DFT results

Formula; Space group; System; Method; Remark; Result
orthorhombic ThSiC2; Cmce; -; r²SCAN; -; total magnetic moment per atom 0.00 μ_B/atom
monoclinic GaScPr2O6; P21/c; -; HSE06; 4f levels left out; computed VBM–CBM gap 6.14 eV
rhombohedral Ta3Li3B8; R-3m; -; r²SCAN; -; bulk modulus K 88 GPa
tetragonal Nb2TiO6(100) slab; P42/mnm; -; r²SCAN; -; molecular NH3 adsorption energy (DFT, r2SCAN) -1.32 eV
Hf2Zr7InC8Sb; R3m; -; r²SCAN; -; "ρ 7.82 g cm⁻³; energy above the convex hull of competing phases 22 meV per atom; crystal binding energy relative to isolated atoms 7.17 eV atom⁻¹; Fermi-level density of states 0.25 per eV per atom"
3R-TaS2; R3m; -; r2SCAN+rVV10; the magnetic order is undecided; "maximum local magnetic moment 0.31 Bohr magnetons; magnitude of the spin polarisation P at the Fermi energy 55 %"
tetragonal AlGaHfSi; I-4m2; -; r²SCAN; -; average volume per atom 16.1 Å³ per atom
hexagonal Pt3V; P63/mmc; -; r²SCAN; -; "energy gain of noncollinear order over the lowest collinear state 3.5 meV per magnetic atom; noncollinear stabilization energy with the crystal structure held fixed 0.0 meV per magnetic atom; stabilisation energy of non-coplanar magnetic order with respect to the lowest-energy planar or collinear order 0.0 meV per magnetic atom; stabilization energy of the most stable spin configuration found, collinear or not, relative to the trial's own configuration 11.8 meV per magnetic atom; angle between the closest noncollinear magnetic moments 120 degrees; net magnetisation per magnetic atom with non-collinear spins allowed 0.00 Bohr magnetons"
Ti4Ta2C4As3; P-6m2; -; r²SCAN; -; computed VBM–CBM gap 0.00 eV
monoclinic HfCr2InK2Se8; C2; -; r²SCAN; the magnetic order is undecided; "maximum local magnetic moment 2.88 Bohr magnetons; Js 0.16 T; magnitude of the spin polarisation P at the Fermi energy 43 %; energy gain of the FM state over the most stable alternative spin configuration 0.0 meV per magnetic atom"
Cs3LiSi4; P63mc; -; r²SCAN; -; total magnetic moment per atom 0.00 μ_B/atom
orthorhombic Bi2OS2; Pnma; -; r2SCAN+D4; -; heat of formation -0.68 eV atom⁻¹
monoclinic BiLa2LiO6; P21/c; -; r²SCAN; -; heat of formation -2.57 eV atom⁻¹
trigonal Mg4Cu6BiSbO12; P-31m; -; r2SCAN+rVV10; -; "ρ 5.76 g cm⁻³; energy above the convex hull of competing phases 57 meV per atom; crystal binding energy relative to isolated atoms 4.61 eV atom⁻¹"
orthorhombic W6VFeSe16(100) slab; Amm2; -; r²SCAN; -; surface energy 0.04 J/m2
Ba3SiO; Pnma; (120) surface; r²SCAN; perhaps lowered by a distortion; surface energy 0.55 J/m2